Computed values

[HSE06 hybrid DFT] nitrogen on the oxygen site near the interface of a-SiO2 on a-InGaZnO4, 1.3 Å deep in a-SiO2, measured from interface 1 (remark: one site in one model; this method missed its lab check): E(+1/0) − E_V, with E_V of amorphous InGaZnO4 = 0.97 eV, E(0/-1) − E_V, with E_V of amorphous InGaZnO4 = 1.91 eV